[r2SCAN+SOC] Cs2TlCl5 (I4mm) (remark: doubtful: it includes the strain energy of another functional's geometry): formation energy per atom = -1.63 eV per atom
[SevenNet-l3i5 (machine-learned potential)] CsRb3Br4F4 (Amm2): formation energy per atom = -1.88 eV per atom
[DFT (r2SCAN)] titanium platinum silicide (TiPtSi2) (Pmn21): formation energy per atom = -0.57 eV per atom
[PET-OMat-S (machine-learned potential)] Ti-W-Ir compound Ti3WIr2 (P4/mmm): formation energy per atom = -0.63 eV per atom
[RPA@r2SCAN] CaSnO3 (R-3): formation energy per atom = -2.54 eV per atom
[SevenNet-0 (machine-learned potential)] Ba2Ca2Au4BiSb3 (Cm): formation energy per atom = -0.86 eV per atom
[DFT-PBEsol] cadmium bismuth oxide (CdBiO3) (R3): formation energy per atom = -1.06 eV per atom
[hybrid DFT (HSE06)] CsK2Au3C6 (C2/m): formation energy per atom = 0.16 eV per atom
[SevenNet-0+D3(BJ) (machine-learned potential)] magnesium aluminate (Cmcm): formation energy per atom = -3.02 eV per atom [expt.: MgAl2O4 (spinel, Fd-3m): formation enthalpy -2307.8 kJ/mol, or -3.417 eV/atom]
[DFT-PBEsol] scandium hafnium nitride (Sc4HfN5) (Immm): formation energy per atom = -2.10 eV per atom
[DFT (r2SCAN)] MnPd3Ga2 (P4/mmm): formation energy per atom = -0.56 eV per atom
[PET-MAD-S 1.6 (machine-learned potential)] Ag2SnS2Se (Cmc21): formation energy per atom = -0.32 eV per atom